Simulation summary

At the WC level, SnInS2Br in P2_1/m shows a calculated band-gap energy of 1.14 eV.